Ir(100) slab with a NH adsorbate layer, 1.19 nm² cell; r2SCAN+rVV10//rev-vdW-DF2 (remark: the surface itself rearranges; at best metastable in rev-vdW-DF2; a forced packing, past saturation); mean formation energy per adsorbate (14.3 per nm², against NH3(g) and H2(g)): 0.58 eV
adsorbed CHC layer on ZrAl3(110) (D0₂₃ structure, Al-terminated), 1.47 nm² cell; optB88-vdW//rev-vdW-DF2 (remark: not checked against measurements; the surface itself rearranges; lies above a mixture of thinner and denser layers in rev-vdW-DF2); mean formation energy per adsorbate (10.9 per nm², against CH4(g) and H2(g)): 3.29 eV
Al(CH3)/θ-CuAl2(101) (Al/Cu-terminated), 1.41 nm² cell; rev-vdW-DF2 (remark: not checked against measurements; lies above a mixture of thinner and denser layers in rev-vdW-DF2); mean formation energy per adsorbate (2.8 per nm², against Al(s), CH4(g) and H2(g)): 0.16 eV
Rh(100) surface with adsorbed single Rh atoms, 1.16 nm² cell; optB88-vdW//rev-vdW-DF2 (remark: not checked against measurements; lies above a mixture of thinner and denser layers in rev-vdW-DF2); mean formation energy per adsorbate (3.4 per nm², against Rh(s)): 0.35 eV; mean formation energy per adsorbate (5.2 per nm², against Rh(s)): 0.33 eV; mean formation energy per adsorbate (6.9 per nm², against Rh(s)): 0.20 eV; mean formation energy per adsorbate (8.6 per nm², against Rh(s)): 0.19 eV; mean formation energy per adsorbate (10.3 per nm², against Rh(s)): 0.13 eV; mean formation energy per adsorbate (12.0 per nm², against Rh(s)): 0.07 eV
Si* on Al/Cu-terminated η2-CuAl(001) (b < c < a), 1.23 nm² cell; rev-vdW-DF2 (remark: not checked against measurements); mean formation energy per adsorbate (0.8 per nm², against SiH4(g) and H2(g)): -0.44 eV; mean formation energy per adsorbate (2.4 per nm², against SiH4(g) and H2(g)): -0.30 eV; mean formation energy per adsorbate (4.1 per nm², against SiH4(g) and H2(g)): -0.24 eV; mean formation energy per adsorbate (10.6 per nm², against SiH4(g) and H2(g)): -0.05 eV; mean formation energy per adsorbate (12.2 per nm², against SiH4(g) and H2(g)): -0.05 eV; mean formation energy per adsorbate (14.6 per nm², against SiH4(g) and H2(g)): -0.03 eV
an adlayer of atomic P on Al-terminated NiAl(100), 1.0 nm² cell; optB88-vdW//rev-vdW-DF2 (remark: not checked against measurements; at best metastable in rev-vdW-DF2); mean formation energy per adsorbate (16.1 per nm², against PH3(g) and H2(g)): -0.47 eV
acac adlayer/RuAl(110) (Al/Ru termination), 1.77 nm² cell, acac: acetylacetonate; rev-vdW-DF2 (remark: not checked against measurements; a forced packing, past saturation); mean formation energy per adsorbate (3.9 per nm², against CH4(g), H2O(g) and H2(g)): 4.52 eV
adlayer of NH2 on the Al termination of Ni2Al3(10-11), 1.21 nm² cell; RPBE//rev-vdW-DF2 (remark: not checked against measurements; the surface itself rearranges); mean formation energy per adsorbate (10.8 per nm², against NH3(g) and H2(g)): -0.47 eV; mean formation energy per adsorbate (11.6 per nm², against NH3(g) and H2(g)): -0.36 eV; mean formation energy per adsorbate (13.2 per nm², against NH3(g) and H2(g)): -0.19 eV